First-principles data

| formula | symmetry | functional | result |
|---|---|---|---|
| monoclinic Rh3Pt2B2 | #12 | r2SCAN meta-GGA | cohesive energy with spin-orbit coupling 5.70 eV/atom |
| C10H8CuN2O6PV | P-1 | HSE06 hybrid DFT | calculated band gap 3.74 eV |
| cubic EuS | #221 | r2SCAN meta-GGA | states at the Fermi level per eV per atom of its element (Eu 5d) 0.059; states at the Fermi level per eV per atom of its element (Eu 4f) 0.40; states at the Fermi level per eV per atom of its element (S 3p) 0.041 |
| orthorhombic Sc(TeO3)F | #52 | r2SCAN meta-GGA | mean Bader charge (Sc) 2.20 e; mean Bader charge (Te) 2.42 e; mean Bader charge (O) -1.28 e; mean Bader charge (F) -0.79 e |